Calculated properties

r2SCAN run on Mo2O3F (space group P21) finished: calculated energy gap = 0.10 eV
HSE06 run on Cs2Se6O12(SeO4) (space group No. 143) finished: calculated energy gap = 5.11 eV
DD-r2SCANH with spin-orbit coupling run on V2MoO8 (space group Cmm2) finished: calculated energy gap = 2.47 eV
HSE06 run on Sr2Mg4InGa3N8 (space group No. 10) finished: calculated energy gap = 2.48 eV
r2SCAN+rVV10 run on Y4Te3I (space group Cmmm) finished: calculated energy gap = 0.00 eV
DD-RSH-CAM with spin-orbit coupling run on RbBiO2 (space group No. 60) finished: calculated energy gap = 4.72 eV
HSE06 run on Sc2Sn3TeO12 (space group No. 65) finished: calculated energy gap = 3.57 eV
DD-r2SCANH with spin-orbit coupling run on CsLiZn2Te3 (space group No. 131) finished: calculated energy gap = 1.99 eV
r2SCAN+rVV10 run on SnTa2O6 (space group P-31m) finished: calculated energy gap = 2.09 eV
HSE06 run on HfB2O5 (space group I41/amd) finished: calculated energy gap = 6.56 eV
HSE06 run on Zn2PtO4 (space group P4122) finished: calculated energy gap = 3.51 eV
HSE06 run on Sr4Dy2NiGa2O11 (space group No. 12) (remark: 4f levels left out) finished: calculated energy gap = 4.23 eV
HSE06 run on SiSe2 (silicon diselenide) (space group No. 122) finished: calculated energy gap = 3.40 eV; vs measured: SiSe2 (phase not stated): band gap 2.4 eV
r2SCAN+U run on LiNiSbO4 (space group No. 26) finished: calculated energy gap = 2.01 eV
HSE06 run on YOsBeB (space group No. 33) finished: calculated energy gap = 0.40 eV
r2SCAN run on Cs4Zn6Ga4SnBi12 (space group No. 217) finished: calculated energy gap = 0.38 eV